Calculations on NMe3 adsorbed on amorphous SiO2 with 4.1 OH per nm² (coverage 0.69 per nm², intact) with r²SCAN+rVV10 (remark: one small patch, and a learned potential made the glass; the surface is metastable, as it has a lower form; at best metastable, as a reacted form is lower in r2SCAN+rVV10) yield a closest H···N hydrogen-bonding contact, surface O-H as donor of 1.46 Å and a largest change in C-N bond length on adsorption of 0.017 Å.